A Zn atom (neighbours O at 1.93, 1.94 and 2.02 Å; H at 1.56 Å; nearest metal Zn at 2.75 Å; 1.56 Å from the defect) at an O vacancy holding one H (charge -1; as H on metal; the missing O was bonded to 3 In and 1 Zn; nearest metals In at 1.8 Å, In at 2.0 Å, Zn at 2.1 Å, In at 3.2 Å and In at 3.4 Å) in amorphous In-Zn-O with In:Zn = 2:1 was studied in LAK ΔSCF on r²SCAN geometries (remark: not checked against measurements; a learned potential made the glass; it may ionize in a larger cell; metals trap two of the electrons, and in HSE06 such forms are almost never as stable as charge +1; includes a lasting rearrangement of the glass; without the cell's charged background, about 0.2 eV higher per unit of positive charge), where its core-level Zn 2p binding-energy shift (relative to its element's mean in the defect-free film) equals 0.29 eV.

Within r2SCAN, an O atom (bonded to 2 Ga and 1 Zn; to 2 Ga and 2 Zn without the defect; 3.66 Å from the defect) at interstitial H (charge +1; as a hydroxyl; nearest metals Ga at 2.5 Å, Zn at 2.5 Å, Zn at 2.9 Å, In at 3.1 Å and In at 3.4 Å) in low-density non-crystalline InGaZnO4 (mass density 5.24 g/cm³) (remark: such values missed their lab check; a learned potential made the glass) is found to have a quadrupole coupling C_Q of ¹⁷O of 5.03 MHz and a field-gradient asymmetry η of 0.27.

A Cl atom (in Cl3Ti; bonded to Ti) of the adsorbed product of the step TiCl4 → TiCl3* + Cl* on O-precovered Ru(0001) (0.25 ML, hcp sites, 2×2) (coverage 0.99 per nm²) was studied in PBEsol ΔSCF on r²SCAN+rVV10 geometries (remark: not checked against measurements; the product may have lower forms), where its core-level Cl 2p3/2 binding-energy shift (relative to Cl bonded to Ti in gaseous TiCl4, after adding the adsorbate-free surface's work function) equals -2.60 eV.

Within r2SCAN, an O atom (bonded to 1 Ga and 3 Zn; 3.56 Å from the defect) at an O vacancy (charge +2; the missing O was bonded to 2 In and 2 Zn; nearest metals In at 2.0 Å, In at 2.2 Å, Zn at 2.7 Å, Zn at 3.2 Å and Zn at 3.7 Å) in amorphous In-Ga-Zn oxide (In:Ga:Zn = 1:3:2) (remark: such values missed their lab check; a learned potential made the glass) is found to have a quadrupole coupling C_Q of ¹⁷O of 2.32 MHz and a field-gradient asymmetry η of 0.79.

NH3* + O* → NH2* + OH* on Al-terminated RuAl(100) was studied in harmonic transition-state theory on RPBE//rev-vdW-DF2, where its log10 of the backward rate constant in s⁻¹ (300 °C, per site at unit coverages) equals 10.2.

Within DD-PBE0, nitrogen incorporated in place of oxygen in an amorphous In-Zn-O network (In-to-Zn ratio of 1 to 3) (at an O site originally bonded to Zn at 2.02 Å, In at 2.11 Å, In at 2.11 Å, In at 2.45 Å) (remark: a learned potential made the glass; not checked against measurements, and a related check on crystals missed; one site in one model) is found to have a transition level below conduction band (+1/-1) of 0.83 eV and a transition level above valence band (+1/-1) of 1.95 eV.

Within PBEsol ΔSCF on r²SCAN+rVV10 geometries, a surface Hf atom (bonded to 6 O, and to F of the adsorbate; 3.0 Å below the adsorbate-free surface's top heavy atom) beside reacted HF (split into F (on Hf) and H (on O)) on amorphous HfO2 with 6.7 OH per nm² (coverage 0.84 per nm²) (remark: its lab check passed, but had no case like this; one small patch, and a learned potential made the glass; its calibration, in a metal, may not carry over; other products may be lower; less sure for a transition metal in a compound) is found to have a core-level Hf 4f7/2 binding energy (from the vacuum level of the adsorbate-free surface, calibrated to one measured line) of 20.75 eV.

the monocation [Ru(C6H4O2)(H2O)4]⁺ in water solution (octahedral, doublet, ligand bound by 2 phenolic O; ligand, in any protonation state: catecholate) was studied in ωB97M-V/SMD//B3LYP-D4 with no outer waters, where its intrinsic atomic orbital charge on Ru equals 1.28 e, its intrinsic atomic orbital charge on the catecholate ligand equals -1.07 e, its mean intrinsic atomic orbital charge per water ligand equals 0.20 e, its intrinsic atomic orbital charge on the most positive H equals 0.445 e and its spin population on Ru equals 0.73.

The reaction SiMe3(NMe2) → SiMe3* + NMe2* (SiMe3(NMe2) = (dimethylamino)trimethylsilane) on bare tetragonal W2N(001), of the β-Mo2N type (1.46 nm² cell) was studied in rev-vdW-DF2//r²SCAN+rVV10 (remark: r2SCAN+rVV10 missed its lab check on barriers; a lower path may exist; a structure isn't fully relaxed; its electronic state is in doubt; the slab has a lower form), where its activation barrier (from the adsorbed state) equals 0.87 eV and its transition-state energy (relative to the separated reactants) equals -0.56 eV.

Within HSE06+rVV10 on r²SCAN+rVV10 geometries, one Zn atom on free-standing monolayer GaSe with one Se vacancy in the upper face (remark: the same calculation in r2SCAN+rVV10 missed its lab check; may not be converged; a lower state that displaces an atom of the sheet isn't counted) is found to have a binding energy (at its deepest site, against the free atom, positive if bound) of 1.17 eV and an energy relative to an adatom on the pristine sheet (at its deepest site) of -1.01 eV.

Within vdW-DF2, bis(bis(trimethylsilyl)amido)tin adsorbed on bare Cu(111) (coverage 0.67 per nm², intact) is found to have a shortest bond from adsorbate Sn to surface Cu of 2.85 Å.

the gas-phase reaction HfCl(OMe)3 → Hf(OMe)3 + Cl was studied in ωB97M-V//PBE0-D3(BJ) (remark: not checked against measurements), where its bond dissociation enthalpy at 298 K equals 523.2 kJ/mol, its Gibbs energy of reaction at 298 K and 1 bar equals 472 kJ/mol, its Gibbs energy of reaction at 500 K and 1 bar equals 436 kJ/mol and its Gibbs energy of reaction at 700 K and 1 bar equals 399 kJ/mol.

Within PBE0-D3(BJ), the gas-phase reaction GeCl(OH)3 → GeCl(OH)2 + OH (remark: not checked against measurements) is found to have a bond dissociation enthalpy at 298 K of 408.5 kJ/mol and a reaction entropy at 298 K and 1 bar of 155 J/(mol K).

subsurface interstitial B under the Ru/Si-terminated CsCl-type RuSi(110) surface (1.4 B atoms/nm², most stable site up to 2.15 Å deep) was studied in rev-vdW-DF2 (remark: a host atom moved far off its site), where its largest displacement of a host atom equals 1.29 Å and its strain energy of the host lattice equals 1.90 eV.

The reaction BH2* → BH* + H* (decomposition of an adsorbed fragment; the group's H moves to a surface Ge atom that is three or more bonds from its site, and its B atom bonds to a surface Ge atom that is bonded to its site) at the two atoms of one dimer (Ge-BH2 and Ge-H) on otherwise clean Ge(001)-2×1 under +1.5% in-plane strain (2.64 nm² cell) was studied in RPBE//r²SCAN+rVV10 (remark: not checked against measurements; the surface rearranged as it relaxed), where its reaction energy equals 0.63 eV and its reaction energy (to the product, at the best site found) equals 0.24 eV.

hexagonal La10Si8O3 (space group P6/mmm) (r2SCAN structure) was studied in LAK, where its ballistic conductance per area (across the (0001) plane) equals 0.198 ×10¹⁵ S/m², its ballistic conductance per area (across the (10-10) plane) equals 0.186 ×10¹⁵ S/m², its ballistic conductance per area (across the (11-20) plane) equals 0.185 ×10¹⁵ S/m² and its ballistic conductance per area (across the (10-11) plane) equals 0.210 ×10¹⁵ S/m².